Calculated properties

Q: What does EAM (force field) give for trigonal FeNiCu (11$\bar{2}$0) in P3m1, no. 156 (6.2 Å thick)?
A: The surface energy γ is 1.81 J m-2.

Q: What does EAM (force field) give for the (111) surface of Pd in Fm-3m (20.5 Å film)?
A: The surface energy γ is 1.22 J m-2.
Measurements on Pd (fcc, Fm-3m) find a mean surface energy of 2.1 J/m².

Q: What does DFT (PBEsol) give for monoclinic Ag$_3$In$_2$BiO$_6$ (010) in C2/m, no. 12 (5.1 Å thick)?
A: The surface energy γ is 0.88 J m-2.

Task: estimate the rigid-ion Morse (force field) result for orthorhombic ordered Ge$_{0.5}$Si$_{0.5}$O$_2$ (010) in Cmmm, no. 65 (6.1 Å thick).
Answer: surface energy γ 1.68 J m-2

Q: What does DFT (PBE) give for monoclinic Ti$_5$NbN$_6$ (100) in C2/m, no. 12 (9.0 Å thick) (remark: doubtful: it includes the strain energy of another functional's geometry)?
A: The surface energy γ is 2.66 J m-2.

Task: estimate the DFT (PBE) result for tetragonal PbSbO$_2$Br (100) in I4mm, no. 107 (3.9 Å thick).
Answer: surface energy γ 0.23 J m-2

Task: estimate the WC result for the (11-20) surface of Li2Mg4CoAu in R-3m (11.3 Å film) (remark: doubtful: it includes the strain energy of another functional's geometry).
Answer: surface energy γ 1.14 J m-2

Q: What does DFT (PBE) give for orthorhombic InAl$_2$N$_3$ (110) in Cmc2$_1$, no. 36 (14.7 Å thick)?
A: The surface energy γ is 1.78 J m-2.

Q: What does DFT (r2SCAN) give for delta-TiH$_2$ (110) in Fm$\bar{3}$m, no. 225 (10.9 Å thick)?
A: The surface energy γ is 1.73 J m-2.

Q: What does optB88-vdW give for the (010) surface of W3Mo2 in Fmmm (6.7 Å film) (remark: doubtful: it includes the strain energy of another functional's geometry)?
A: The surface energy γ is 3.33 J m-2.

Q: What does DFT (PBE) give for rhombohedral ordered ZnS$_{0.5}$Te$_{0.5}$ (11$\bar{2}$0) in R3m, no. 160 (8.1 Å thick) (remark: doubtful: it includes the strain energy of another functional's geometry)?
A: The surface energy γ is 0.20 J m-2.

Q: What does DFT (PBEsol) give for rhombohedral Ti$_3$NbCN$_3$ (11$\bar{2}$0) in R3m, no. 160 (6.0 Å thick)?
A: The surface energy γ is 3.08 J m-2.

Q: What does DFT (PBEsol) give for the (110) surface of NaH in Fm-3m (6.8 Å film) (remark: doubtful: it includes the strain energy of another functional's geometry)?
A: The surface energy γ is 0.49 J m-2.

Q: What does DFT (PBEsol) give for monoclinic ordered In$_{0.5}$Al$_{0.5}$GaS$_3$ (010) in Cm, no. 8 (5.5 Å thick)?
A: The surface energy γ is 0.35 J m-2.

Task: estimate the PET-OMat-S (machine-learned potential) result for trigonal ordered Hf$_{0.5}$Ti$_{0.5}$N (10$\bar{1}$0) in P$\bar{3}$m1, no. 164 (10.5 Å thick).
Answer: surface energy γ 1.55 J m-2

Task: estimate the DFT (PBE) result for tetragonal ordered PbS$_{0.5}$Se$_{0.5}$ (110) in P4/mmm, no. 123 (9.2 Å thick).
Answer: surface energy γ 0.23 J m-2

Task: estimate the SevenNet-0 (machine-learned potential) result for β-HgS (110) (12.5 Å thick).
Answer: surface energy γ 0.12 J m-2

Q: What does PBE+D3 give for rhombohedral InGaMgO$_4$ (11$\bar{2}$0) in R3m, no. 160 (8.3 Å thick) (remark: doubtful: it includes the strain energy of another functional's geometry)?
A: The surface energy γ is 1.39 J m-2.

Q: What does MACE-MPA-0 (machine-learned potential) give for the (100) surface of YTaO4 in P21 (15.3 Å film)?
A: The surface energy γ is 0.94 J m-2.

Task: estimate the PET-OMat-S (machine-learned potential) result for the (001) surface of TiAl2 in I41/amd (6.0 Å film).
Answer: surface energy γ 1.54 J m-2

Task: estimate the PET-OMAD-S (machine-learned potential) result for the (100) surface of LiLaTiO4 in P4/nmm (3.8 Å film).
Answer: surface energy γ 0.67 J m-2

Q: What does MACE-MPA-0 (machine-learned potential) give for monoclinic wolframite ScNbO$_4$ (001) (10.1 Å thick)?
A: The surface energy γ is 1.10 J m-2.

Task: estimate the MEAM (force field) result for rhombohedral PdNi (10$\bar{1}$0) in R$\bar{3}$m, no. 166 (5.3 Å thick).
Answer: surface energy γ 1.60 J m-2

Q: What does DFT (PBE) give for tetragonal Sr$_2$CuO$_4$ (001) in I4/mmm, no. 139 (18.6 Å thick)?
A: The surface energy γ is 0.51 J m-2.

Task: estimate the PET-OMat-S (machine-learned potential) result for the (11-20) surface of CuSi2P3 in P3m1 (7.5 Å film).
Answer: surface energy γ 0.52 J m-2

Task: estimate the DFT (PBEsol) result for tetragonal Ga$_2$AlAsSb$_2$ (100) in I$\bar{4}$m2, no. 119 (8.0 Å thick).
Answer: surface energy γ 0.54 J m-2

Task: estimate the PET-OMAD-S (machine-learned potential) result for the (001) surface of In in I4/mmm (13.5 Å film) (remark: doubtful).
Answer: surface energy γ 0.44 J m-2
In experiments on In (I4/mmm), the mean surface energy is 0.63 J/m² (generally measured just below the melting point).

Task: estimate the DFT (LDA) result for the (001) surface of ZrVP in Pnma (7.8 Å film) (remark: doubtful: it includes the strain energy of another functional's geometry).
Answer: surface energy γ 2.78 J m-2

Q: What does DFT (r2SCAN) give for the (11-20) surface of InGaPSb in P3m1 (8.4 Å film) (remark: doubtful: it includes the strain energy of another functional's geometry)?
A: The surface energy γ is 0.23 J m-2.

Task: estimate the DFT (LDA) result for the (100) surface of Ga2AsCl in Pmn21 (6.0 Å film) (remark: doubtful: it includes the strain energy of another functional's geometry).
Answer: surface energy γ 0.51 J m-2

Q: What does SevenNet-l3i5 (machine-learned potential) give for tetragonal NaGdO$_2$ (001) in I4$_1$/amd, no. 141 (10.6 Å thick)?
A: The surface energy γ is 0.61 J m-2.

Q: What does DFT (PBE) give for the (11-20) surface of Nb2CN in P3m1 (8.1 Å film) (remark: doubtful: it includes the strain energy of another functional's geometry)?
A: The surface energy γ is 1.47 J m-2.